Calculated properties

Crystal; Symmetry; System; Functional; Remark; Result
Co; P63/mmc; cleavage through a sheet of interstitial H in the (0001) plane, 9.56 H per nm² or 1 per 2 primitive cells of the plane, neutral cell, cut between atomic planes 1.98 Å apart, with H on the relaxed surface after cleaving; GGA-PBEsol; -; WF (of the face with H) 5.03 eV
interstitial Zn atom in a-SiOₓ (x = 1.5); -; charge 0, mean over cells' lowest sites; HSE06 on r²SCAN geometries; "not checked against measurements; the glass is a bond-switching model"; solution energy (atomic Zn reference) 0.14 eV
H-loss channel forming HCOF⁻ in DEA to gaseous CH2FO; -; parent molecule: fluoromethoxy radical; CCSD(T)//ωB97X-D3(BJ); not checked against measurements; 0 K thermochemical limit for the reaction 1.03 eV
regular O atom near the interface of HfO2/SiO2 on Si(001); -; 1.3 Å into the amorphous SiO2 from interface 1, the upper (001) face of Si against SiO2, total charge +1, reaction: H in a bond of the channel → H on the interface's O; r2SCAN meta-GGA; "one path at one site in one model; the reactants have a lower arrangement; only H's modes are counted; not checked against measurements"; "ZPE correction to E_a,fwd with ordinary hydrogen (protium) -0.082 eV; ZPE correction to E_a,fwd with D in place of H -0.058 eV; ΔE_ZPE,rev (H) -0.188 eV; ZPE(transition state) − ZPE(final state) for deuterium -0.133 eV; ΔE_ZPE (reaction, H) 0.106 eV; reaction ZPE change, products minus reactants, with D 0.075 eV"